Computed values

compound & case & functional & remark & log10 of the backward rate constant in s⁻¹ (300 °C, per site at unit coverages) \\
\hline
surface step CpRh(cod)* → Rh(cyclo[CCHCHCHCH])(cod)* + H* on the Rh(111) surface & cod: 1,5-cyclooctadiene & harmonic transition-state theory on rev-vdW-DF2 & this method missed its lab check on barriers; an adsorbate's ring lies on the surface, and has nearly left its metal & -8.1 \\
bond-breaking step NH3* → NH2* + hydrogen adatom on molybdenum (321) with a preadsorbed (CH3)3CN density of 3.0 nm⁻² & surface cell area 1.67 nm² & harmonic transition-state theory on r2SCAN+rVV10//rev-vdW-DF2 & the same calculation in rev-vdW-DF2 missed its lab check on clean surfaces' barriers; the layer has a lower arrangement that the search missed; counts from the reactant's rearranged layer; the top may be too high, as its layer is in a higher form than the reactant's; the search may have missed a lower arrangement of the layer & -6.1 \\